Calculated properties

r2SCAN+rVV10 gives the reaction Zn(CH3COO)2* → Zn vacancy + Zn(CH3COO)2(g) at a top Zn atom (originally bonded to 4 F and 1 O) on fluorinated hexagonal wurtzite (P6_3mc) ZnO(10-10) with 11.9 F/nm² (cell area 1.34 nm²) (remark: not checked against measurements; the surface is metastable, as it has a lower form) an energy change on desorption of the etch product of 3.58 eV.
r2SCAN+rVV10 predicts that the reaction GaI2* + F* → Ga vacancy + GaFI2(g) at a top Ga atom (originally bonded to 3 F and 2 O) on β-Ga2O3(010) slab with a fluorinated surface holding 11.6 F per nm² (cell area 1.37 nm²) (remark: not checked against measurements; a state may be metastable; the surface is metastable, as it has a lower form) has an energy change on desorption of the etch product of 4.05 eV.
RPBE//r2SCAN+rVV10 predicts that the reaction Ni(CH3)2* → Ni vacancy + Ni(CH3)2(g) at a top Ni atom (originally bonded to 5 F) on (110)-oriented NiF2 surface (cell area 1.20 nm²) (remark: not checked against measurements; another spin state is close in energy; includes a rearrangement of the surface) has an energy change on desorption of the etch product of 1.17 eV.
ωB97M-V//r2SCAN+rVV10 predicts that the reaction Hf(dmae)2* + 2 F* → Hf vacancy + HfF2(dmae)2(g) (dmae = 2-dimethylaminoethoxide) at a top Hf atom (originally bonded to already come out onto the surface, 6.3 Å from its site, and has 6 F) on fluorinated monoclinic HfO2(-111), with 18.3 F per nm² (in a rebuilt form of the surface, 1.31 nm² cell) (remark: not checked against measurements; includes a rearrangement of the surface; the last uptake includes an O atom's return to its site; the surface has many rebuilt forms, and lower ones may exist; the surface is metastable, as it has a lower form) has an energy change on desorption of the etch product of 4.33 eV.
HSE06-D3(BJ)//r2SCAN+rVV10 gives the reaction Zr(OCH3)* + 3 F* → Zr vacancy + ZrF3(OCH3)(g) at a top Zr atom (originally bonded to 6 F) on beta-ZrF4 (100) (cell area 1.54 nm²) (remark: not checked against measurements) an energy change on desorption of the etch product of 3.52 eV.
RPBE//r2SCAN+rVV10 predicts that the reaction AlH3* → Al vacancy + AlH3(g) at a top Al atom (originally bonded to 5 F) on 5-fold site of α-AlF3(01-12) (cell area 1.92 nm²) (remark: not checked against measurements) has an energy change on desorption of the etch product of 2.46 eV.
r2SCAN+rVV10 gives the reaction GaCl3* → Ga vacancy + GaCl3(g) at a top Ga atom (originally bonded to 6 F) on GaF3(01-12) at its sixfold site (2.01 nm² cell) (remark: not checked against measurements; a state may be metastable) an energy change on desorption of the etch product of 2.94 eV.
ωB97M-V//r2SCAN+rVV10 predicts that the reaction Zr(CO)2* + 4 F* → Zr vacancy + ZrF4(CO)2(g) at a top Zr atom (originally bonded to 6 F) on beta-ZrF4 (100) (cell area 1.54 nm²) (remark: not checked against measurements) has an energy change on desorption of the etch product of 3.70 eV.
ωB97M-V//r2SCAN+rVV10 gives the reaction InI2* + F* → In vacancy + InFI2(g) at a top In atom (originally bonded to 6 F) on InF3(01-12) (1.17 nm² cell) (remark: not checked against measurements; a state may be metastable) an energy change on desorption of the etch product of 3.48 eV.
ωB97M-V//r2SCAN+rVV10 gives the reaction ZrI2* + 2 F* → Zr vacancy + ZrF2I2(g) at a top Zr atom (originally bonded to already come out onto the surface, 6.4 Å from its site, and has 6 F) on surface-fluorinated monoclinic ZrO2(-111) (F coverage: 18.0 atoms/nm²) (with surface reconstruction, 1.33 nm² surface cell) (remark: not checked against measurements; a state may be metastable; the surface has many rebuilt forms, and lower ones may exist; the surface is metastable, as it has a lower form) an energy change on desorption of the etch product of 2.48 eV.
RPBE//r2SCAN+rVV10 predicts that the reaction AlCl3(TMEDA)* + 3 H* (on O) → Al vacancy holding 3 H + AlCl3(TMEDA)(g) (TMEDA = tetramethylethylenediamine) at a top Al atom (originally bonded to 3 O) on clean a-Al2O3 (cell area 1.11 nm²) (remark: not checked against measurements; a state may be metastable; one patch of a glass that a learned potential made) has an energy change on desorption of the etch product of 0.63 eV.
rev-vdW-DF2//r2SCAN+rVV10 predicts that the reaction Hf(hfac)* + 3 F* → Hf vacancy + HfF3(hfac)(g) at a top Hf atom (originally bonded to 6 F) on (100)-oriented HfF4 surface (cell area 1.52 nm²) (remark: not checked against measurements) has an energy change on desorption of the etch product of 3.16 eV.
HSE06-D3(BJ)//r2SCAN+rVV10 predicts that the reaction InCl3(PMe3)* + 3 H* (on O) → In vacancy holding 3 H + InCl3(PMe3)(g) at a top In atom (originally bonded to 5 O) on bare bixbyite In2O3(111) surface (cell area 1.78 nm²) (remark: not checked against measurements; a state may be metastable; the last uptake includes an O atom's return to its site) has an energy change on desorption of the etch product of 2.71 eV.
rev-vdW-DF2//r2SCAN+rVV10 gives the reaction Mg(NMe3)* + 2 Cl* → Mg vacancy + MgCl2(NMe3)(g) at a top Mg atom (originally bonded to 5 Cl) on (10-14)-oriented MgCl2 surface (cell area 1.56 nm²) (remark: not checked against measurements) an energy change on desorption of the etch product of 2.82 eV.
ωB97M-V//r2SCAN+rVV10 predicts that the reaction Y(acac)2* + F* → Y vacancy + YF(acac)2(g) at a top Y atom (originally bonded to 8 F) on YF3(010) (1.66 nm² cell) (remark: not checked against measurements; a state may be metastable) has an energy change on desorption of the etch product of 5.56 eV.
HSE06-D3(BJ)//r2SCAN+rVV10 gives the reaction ScCl* + 2 F* → Sc vacancy + ScF2Cl(g) at a top Sc atom (originally bonded to 5 F) on ScF3(100) at its fivefold site (1.62 nm² cell) (remark: not checked against measurements; the vacancy's form may be peculiar to r2SCAN+rVV10) an energy change on desorption of the etch product of 5.84 eV.